Calculated properties

At the DFT-r2SCAN level, Br interstitial migration in ordered Hf0.5Zr0.5O2 [Pc] (an ordered alloy, path: the lowest for long-range travel along one line, charge +1) (remark: a rival form or path lies close; not checked against measurements) shows a lowest principal value of the saddle's elastic dipole less the ground state's orientation average (positive if it expands the crystal) of -15.0 eV, a middle principal value of the saddle's elastic dipole less the ground state's orientation average (positive if it expands the crystal) of -7.1 eV and a highest principal value of the saddle's elastic dipole less the ground state's orientation average (positive if it expands the crystal) of 16.5 eV.